DFT results

Within r²SCAN, the calcium tin vanadium oxide CaSnV$_2$O$_8$ (space group No. 12) is found to have a first moment of the normalized calcium partial phonon density of states of 191 cm^-1, a first moment of the normalized tin partial phonon density of states of 201 cm^-1, a first moment of the normalized vanadium partial phonon density of states of 422 cm^-1 and a first moment of the normalized oxygen partial phonon density of states of 445 cm^-1.

rock-salt CdO (temp. 300 K) was studied in r²SCAN, where its frequency at 50% cumulative lattice thermal conductivity equals 51 cm^-1 and its frequency at 90% cumulative lattice thermal conductivity equals 153 cm^-1.

InP$_4$N$_7$ (space group No. 31) was studied in r²SCAN, where its NLO coefficient d$_{powder}$ equals 4.88 pm/V, its largest nonlinear optical coefficient d with fundamental and second harmonic polarised in the same direction equals 7.68 pm/V and its Miller's delta equals 0.082 pm/V.

Holes in strontium nickel carbide SrNiC$_2$ (space group No. 38) was studied in r²SCAN + spin-orbit coupling (remark: The undoped crystal's own electrons and holes change the coefficient by 10 μV/K or more up to 10¹⁹ per cm³ at 300 K, up to 10²⁰ at 600 K and up to 10²¹ at 900 K, and the second set's often at heavier doping and lower temperature too. Those values, of which some even have their sign reversed, hang on the gap, and on giving electrons and holes the same relaxation time. r2SCAN usually makes a gap too narrow. HSE06 gives these bands a gap of 0.51 eV), where its Seebeck coefficient (1e+18 cm⁻³ doping, 600 K) equals -39 μV/K, its Seebeck coefficient (1e+19 cm⁻³ doping, 600 K) equals -17 μV/K, its Seebeck coefficient (1e+20 cm⁻³ doping, 600 K) equals 144 μV/K and its Seebeck coefficient (1e+21 cm⁻³ doping, 600 K) equals 123 μV/K.

Within r²SCAN+U, the Zr 3d5/2 core level of ZrVF6 (space group Fm-3m) is found to have a binding energy with respect to the top of the valence band of 183.23 eV.

Within r²SCAN+U, LaCoB$_3$O$_7$ (space group No. 67) (temp. 300 K) is found to have a lattice component of thermal conductivity (κ$_l$) of 9.8 W m⁻¹ K⁻¹, a κ$_L$ (isotopically pure) of 9.9 W m⁻¹ K⁻¹, a lattice thermal conductivity κ$_L$ for 100 nm grains of 6.5 W m⁻¹ K⁻¹, a thermal diffusivity of the lattice of 3.8 mm²/s, a constant-volume volumetric heat capacity ρc_v of 2.61 MJ/(m³ K) and a heat-capacity-weighted anharmonic linewidth (% of frequency) of 1.2.

the barium strontium chromium oxide BaSrCr$_2$O$_8$ (space group No. 148) was studied in r²SCAN, where its low-frequency dielectric constant equals 10.

Within r²SCAN+U, SrCo(SeO4)2 (space group R-3) (remark: without LO-TO splitting) is found to have an ω$_{max}$(Γ) of 893 cm^-1.

Zr2CuSb3 (space group P-4m2) was studied in r²SCAN, where its resistivity at 300 K with current parallel to a equals 29 uOhm cm and its resistivity parallel to c at 300 K equals 140 uOhm cm.

Holes in barium strontium telluride BaSrTe$_2$ (space group No. 166) was studied in r²SCAN + spin-orbit coupling, where its Seebeck coefficient (1e+18 cm⁻³ doping, 900 K) equals 630 μV/K, its Seebeck coefficient (1e+19 cm⁻³ doping, 900 K) equals 433 μV/K, its Seebeck coefficient (1e+20 cm⁻³ doping, 900 K) equals 243 μV/K and its Seebeck coefficient (1e+21 cm⁻³ doping, 900 K) equals 98 μV/K.

Within r²SCAN + spin-orbit coupling, electrons in Ag$_2$SeF$_6$ (space group No. 12) is found to have a Seebeck coefficient (1e+18 cm⁻³ doping, 300 K) of -554 μV/K, a Seebeck coefficient (1e+19 cm⁻³ doping, 300 K) of -358 μV/K, a Seebeck coefficient (1e+20 cm⁻³ doping, 300 K) of -189 μV/K and a Seebeck coefficient (1e+21 cm⁻³ doping, 300 K) of -98 μV/K.

the silver tin phosphide Ag$_3$SnP$_7$ (space group No. 11) (temp. 300 K) was studied in r²SCAN, where its frequency below which phonons contribute 50% of κ$_L$ in 100 nm grains equals 42 cm^-1 and its frequency below which phonons contribute 90% of κ$_L$ in 100 nm grains equals 140 cm^-1.

Within r²SCAN+rVV10, Ba$_5$Te$_4$Se (space group No. 71) (temp. 600 K) is found to have a lattice component of thermal conductivity (κ$_l$) of 2.1 W m⁻¹ K⁻¹, a κ$_L$ (isotopically pure) of 2.1 W m⁻¹ K⁻¹, a lattice thermal conductivity κ$_L$ for 100 nm grains of 1.7 W m⁻¹ K⁻¹, a thermal diffusivity of the lattice of 2.1 mm²/s, a constant-volume volumetric heat capacity ρc_v of 0.99 MJ/(m³ K) and a heat-capacity-weighted anharmonic linewidth (% of frequency) of 3.2.

Within r²SCAN, YRh4B4 (space group P42/nmc) is found to have a phonon energy at which the cumulative resistivity at 77 K reaches 50% of its total of 13 meV.

the copper iron fluoride CuFeF$_6$ (space group No. 148) (temp. 300 K) was studied in r²SCAN+U, where its frequency at 50% cumulative lattice thermal conductivity equals 84 cm^-1 and its frequency at 90% cumulative lattice thermal conductivity equals 267 cm^-1.

Within r²SCAN, YRhF6 (space group R-3) (T = 300 K) is found to have a lattice component of thermal conductivity (κ$_l$) of 2.8 W m⁻¹ K⁻¹, a κ$_L$ (isotopically pure) of 2.8 W m⁻¹ K⁻¹, a lattice thermal conductivity κ$_L$ for 100 nm grains of 2.2 W m⁻¹ K⁻¹, a thermal diffusivity of the lattice of 1.2 mm²/s, a constant-volume volumetric heat capacity ρc_v of 2.36 MJ/(m³ K) and a heat-capacity-weighted anharmonic linewidth (% of frequency) of 3.5.

Within HSE06 + spin-orbit coupling, BiSe2 (space group C2/m) is found to have an undoped Seebeck coefficient at 300 K in the density-of-states scattering model of -615 μV/K, an undoped Seebeck coefficient at 600 K in the density-of-states scattering model of -382 μV/K and an undoped Seebeck coefficient at 900 K in the density-of-states scattering model of -264 μV/K.

Within r²SCAN, the calcium thulium sulfide CaTm$_2$S$_4$ (space group No. 62) is found to have a centre of the most intense infrared absorption band of 200 cm^-1, an integrated molar absorption coefficient of the strongest IR band of 942 km/mol, a total infrared absorption intensity of 3366 km/mol and a highest LO frequency of the IR-active modes of 343 cm^-1.

Within HSE06 + spin-orbit coupling, holes in CdGeO$_3$ ilmenite is found to have a Seebeck coefficient (1e+18 cm⁻³ doping, 300 K) of 805 μV/K, a Seebeck coefficient (1e+19 cm⁻³ doping, 300 K) of 607 μV/K, a Seebeck coefficient (1e+20 cm⁻³ doping, 300 K) of 409 μV/K and a Seebeck coefficient (1e+21 cm⁻³ doping, 300 K) of 219 μV/K.

Within r²SCAN, NaBe$_4$SbO$_7$ (space group No. 186) (temp. 300 K) is found to have a frequency below which phonons contribute 50% of κ$_L$ in 100 nm grains of 174 cm^-1 and a frequency below which phonons contribute 90% of κ$_L$ in 100 nm grains of 491 cm^-1.

the barium holmium indium selenide Ba$_2$HoInSe$_5$ (space group No. 36) was studied in r²SCAN+rVV10 and r²SCAN, where its square of the largest thickness-shear coupling factor k equals 0.6 %, its max. e31,f (clamped film) equals 0.23 C/m² and its largest piezoelectric energy harvesting (PEH) figure of merit equals 0.49 GPa.

the scandium carbide Sc$_3$C$_4$ (space group No. 128) (temp. 600 K) was studied in r²SCAN (remark: metallic, and in good metals electrons carry most of the heat; the lattice part leaves out scattering by electrons, so may be too high), where its lattice component of thermal conductivity (κ$_l$) equals 3.9 W m⁻¹ K⁻¹, its κ$_L$ (isotopically pure) equals 3.9 W m⁻¹ K⁻¹, its lattice thermal conductivity κ$_L$ for 100 nm grains equals 3.1 W m⁻¹ K⁻¹, its thermal diffusivity of the lattice equals 1.3 mm²/s, its constant-volume volumetric heat capacity ρc_v equals 3.05 MJ/(m³ K) and its heat-capacity-weighted anharmonic linewidth (% of frequency) equals 2.8.

Within r²SCAN, Ca$_6$Sn$_2$NF (space group No. 225) is found to have a first moment of the normalized calcium partial phonon density of states of 175 cm^-1, a first moment of the normalized tin partial phonon density of states of 94 cm^-1, a first moment of the normalized nitrogen partial phonon density of states of 415 cm^-1 and a first moment of the normalized fluorine partial phonon density of states of 197 cm^-1.

Within r²SCAN + spin-orbit coupling, holes in Li$_2$Sn(OH)$_6$ (space group No. 14) (remark: The holes are so heavy that they may hop rather than move in bands, which the calculation assumes) is found to have a Seebeck coefficient (1e+18 cm⁻³ doping, 900 K) of 839 μV/K, a Seebeck coefficient (1e+19 cm⁻³ doping, 900 K) of 641 μV/K, a Seebeck coefficient (1e+20 cm⁻³ doping, 900 K) of 443 μV/K and a Seebeck coefficient (1e+21 cm⁻³ doping, 900 K) of 245 μV/K.